Simulation summary

DFT-r2SCAN predicts that TiVC2 (Fd-3m) has an energy of formation of -0.8 eV/atom.

DFT-r2SCAN gives stishovite (SiO2) (P42/mnm) an energy of formation of -2.9 eV/atom. In the lab, SiO2 (P42/mnm) shows a formation enthalpy of -874.4 kJ/mol, or -3.0207 eV/atom (stishovite, 298 K).

DFT-r2SCAN gives K4LiMgTaNiAs4 (I222) an energy of formation of -0.6 eV/atom.

DFT-r2SCAN gives K2YScO4 (R-3m) an energy of formation of -3.0 eV/atom.

DFT-HSE06 gives Pt3SnO8 (P2/m) an energy of formation of -0.8 eV/atom.

DFT-r2SCAN predicts that Zn2TeO5 (Cmcm) has an energy of formation of -1.3 eV/atom.

DFT-r2SCAN gives K2SnSi3As6 (C2/c) an energy of formation of -0.3 eV/atom.

DFT-r2SCAN gives Tl2CdSnS4 (I-42m) an energy of formation of -0.6 eV/atom.

r²SCAN+rVV10 predicts that TiRuP (P-62m) has an energy of formation of -1.1 eV/atom.

DFT-r2SCAN predicts that AlBO3 (C2/c) has an energy of formation of -2.9 eV/atom.

HSE06+D3 predicts that ThOI2 (P63/mmc) has an energy of formation of -2.4 eV/atom. As measured, ThOI2 (phase not stated) has a formation enthalpy of -237.6 kcal/mol, or -2.576 eV/atom (298 K).

r²SCAN+rVV10 gives LiLa3Y3Al3Se14 (P1) an energy of formation of -1.8 eV/atom.